Computed values

When rock salt GaN with Dy on 8.33% of the cation sites (stress-free, one quasi-random Ga44Dy4N48 cell) is calculated with r2SCAN+rVV10, the effective coordination number around Ga is 5.8, the mean bond distance of Ga to its bonded neighbours is 2.116 Å, the effective coordination number around Dy is 6.0, the mean bond distance of Dy to its bonded neighbours is 2.302 Å, the effective coordination number around N is 5.7 and the mean bond distance of N to its bonded neighbours is 2.126 Å.
When w-GaN:Gd with Gd at 8.33% of cation sites ((0001) epitaxial film, +1% biaxial strain, alloy modeled by one Ga$_{44}$Gd$_{4}$N$_{48}$ SQS) is calculated with r2SCAN+rVV10, the effective coordination number around Ga is 4.0, the mean bond distance of Ga to its bonded neighbours is 1.962 Å, the effective coordination number around Gd is 4.1, the mean bond distance of Gd to its bonded neighbours is 2.241 Å, the effective coordination number around N is 3.8 and the mean bond distance of N to its bonded neighbours is 1.970 Å.
We ran r2SCAN+rVV10 on B3-type Ga$_{0.75}$Sc$_{0.25}$N with Y at 16.7% cation-site occupancy (σ = 0, single SQS configuration, Ga$_{28}$Sc$_{12}$Y$_{8}$N$_{48}$) and found that its effective coordination number around Ga is 4.0, its mean bond distance of Ga to its bonded neighbours is 1.975 Å, its effective coordination number around Sc is 4.0, its mean bond distance of Sc to its bonded neighbours is 2.081 Å, its effective coordination number around Y is 4.0 and its mean bond distance of Y to its bonded neighbours is 2.220 Å.
We ran r2SCAN+rVV10 on w-GaN:La with La at 16.7% of cation sites ((0001) epitaxial film, -1% biaxial strain, alloy modeled by one Ga$_{40}$La$_{8}$N$_{48}$ SQS) and found that its effective coordination number around Ga is 4.0, its mean bond distance of Ga to its bonded neighbours is 1.957 Å, its effective coordination number around La is 4.0, its mean bond distance of La to its bonded neighbours is 2.337 Å, its effective coordination number around N is 3.5 and its mean bond distance of N to its bonded neighbours is 1.970 Å.
We ran r2SCAN+rVV10 on Hf$_{0.5}$Zr$_{0.5}$O$_{2}$:Ga (Pca2₁, 6.25% cation-site substitution, 1.56% of O sites vacant for charge balance) ((001) epitaxial film, 0% biaxial strain, alloy modeled by one Hf$_{15}$Zr$_{15}$Ga$_{2}$O$_{63}$ SQS) and found that its effective coordination number around Ga is 5.0, its mean bond distance of Ga to its bonded neighbours is 1.965 Å, its effective coordination number around Hf is 6.7, its mean bond distance of Hf to its bonded neighbours is 2.128 Å, its effective coordination number around Zr is 6.5 and its mean bond distance of Zr to its bonded neighbours is 2.136 Å.
We ran r2SCAN+rVV10 on wurtzite GaN with Hf on 6.25% of the cation sites and compensating vacancies on 2.08% of the cation sites (stress-free, one quasi-random Ga44Hf3N48 cell) and found that its effective coordination number around Ga is 4.0, its mean bond distance of Ga to its bonded neighbours is 1.946 Å, its effective coordination number around Hf is 4.2, its mean bond distance of Hf to its bonded neighbours is 2.055 Å, its effective coordination number around N is 3.9 and its mean bond distance of N to its bonded neighbours is 1.951 Å.
When GaN in the flat-layer P6_3/mmc-type hexagonal structure (planarity imposed), 25% of cation sites occupied by Sc (epitaxially strained to the (0001) plane of the wurtzite phase at 0% biaxial strain, single Ga$_{36}$Sc$_{12}$N$_{48}$ SQS) is calculated with r2SCAN+rVV10, the effective coordination number around Ga is 3.1, the mean bond distance of Ga to its bonded neighbours is 1.860 Å, the effective coordination number around Sc is 4.0, the mean bond distance of Sc to its bonded neighbours is 2.043 Å, the effective coordination number around N is 3.1 and the mean bond distance of N to its bonded neighbours is 1.894 Å.
We ran r2SCAN+rVV10 on the tetragonal P42/nmc phase of Hf$_{0.5}$Zr$_{0.5}$O$_{2}$ with Gd (3.12% of cation sites) and Ga (3.12% of cation sites), charge-balanced by vacancies on 1.56% of the O sublattice (σ = 0, single SQS configuration, Hf$_{15}$Zr$_{15}$GdGaO$_{63}$) (remark: the tetragonal cell is distorted, and is tetragonal only on average) and found that its effective coordination number around Ga is 4.0, its mean bond distance of Ga to its bonded neighbours is 1.876 Å, its effective coordination number around O is 3.2 and its mean bond distance of O to its bonded neighbours is 2.132 Å.
We ran r2SCAN+rVV10 on wurtzite GaN with Mg on 16.7% of the cation sites and Si on 16.7% of the cation sites ((0001) film at +2% biaxial strain, one quasi-random Ga32Mg8Si8N48 cell) and found that its effective coordination number around Ga is 3.9, its mean bond distance of Ga to its bonded neighbours is 1.955 Å, its effective coordination number around Mg is 3.9, its mean bond distance of Mg to its bonded neighbours is 2.059 Å, its effective coordination number around Si is 3.9 and its mean bond distance of Si to its bonded neighbours is 1.785 Å.